* monoclinic FeMoCo16 (#12): r²SCAN calculated energy gap 0.00 eV
* monoclinic C3HClTe3 (#14): GW (G0W0@HSE06) calculated energy gap 2.01 eV
* tetragonal Pt4Pd5 (#139), pressurized to 2 GPa: GGA-PBEsol calculated energy gap 0.00 eV
* trigonal SiSn (#156): HSE calculated energy gap 1.04 eV
* rhombohedral Ge2SeTe (#160), R3m configuration, 40% heteroatomic pairs: r²SCAN+rVV10 calculated energy gap 0.26 eV
* tetragonal FeGa5 (#140): LDA calculated energy gap 0.00 eV
* cubic Cs2NaFeBr6 (#225): M06-SX (remark: not the ground state) calculated energy gap 2.78 eV
* rhombohedral GeSbTe3 (#160), +1.5% isotropic strain within the (0001) plane: vdW-DF2 calculated energy gap 0.00 eV